Computed values

With PBEsol ΔSCF on HSE06 geometries, we obtain for an O atom (bonded to 2 Si at 1.62 Å with an angle of 131°; 3.5 Å from the defect's centre; 2.0 Å into the amorphous SiO2 from the interface) at a Si dangling bond (backed by three Si) with added Cl (charge 0; 0.4 Å into the Si from the interface) in a stack of N-incorporated SiO₂ on Si(001) (remark: atoms' shifts narrowly missed their lab check; one small model of the interface) a core-level O 1s binding-energy shift (relative to the same atom without the defect) of -0.12 eV, an initial-state part of the O 1s shift (relative to the same atom without the defect) of -0.12 eV and a final-state (screening) part of the O 1s shift (relative to the same atom without the defect) of 0.00 eV.

Calculations on Si₃H₈* → SiH₃SiH₂* + SiH₃* on CoSi₂(111) with Si termination and a PF₃ precoverage of 1.8 per nm² (1.12 nm² cell) with RPBE//rev-vdW-DF2 (remark: an adsorbed state may be short-lived) yield a reverse activation barrier from the separately adsorbed products of 2.19 eV.

With transition-state theory on r2SCAN+rVV10, we obtain for the etch step (*O)3Si(OH) + HF(g) + HF(g) → (*O)2SiF(OH) + *OH + HF(g) (HF breaking the Si-O back bond, with a second HF as the proton's relay) on silylated a-SiO₂ (OSiMe3: 2.1 nm⁻², OH: 2.1 nm⁻²) (at the Si that starts bonded to O at 1.60, O at 1.61, O at 1.62 and O at 1.65 Å, whose 1.60 Å bond breaks, 1.45 nm² cell) (remark: this method missed its lab check on barriers; a higher saddle may lie on the way; one patch of a glass that a learned potential made; one site of one small amorphous model; the products lie above the transition state) a log10 of the rate constant of crossing the barrier in s⁻¹ (from the adsorbed state, 25 °C) of -12.0, a log10 of the rate constant of crossing the barrier in s⁻¹ (from the adsorbed state, 250 °C) of -2.2 and a log10 of the rate constant of crossing the barrier in s⁻¹ (from the adsorbed state, 600 °C) of 2.9.

With r2SCAN+rVV10, we obtain for the etch step (*Ge)(*Si)(*SiF)SiF + F(g) → (*Si)(*SiF)SiF2 + *Ge• (F• breaking the Si-Ge back bond, from the Si side; Ge in place of one of the site's Si neighbours) on Si(100)(2×1)-F, one F atop each dimer atom (1.18 nm² cell) (remark: this method missed its lab check on barriers; no saddle was found; semilocal DFT tends to lower or remove radicals' barriers) an activation barrier (from the start of the path) of 0.00 eV.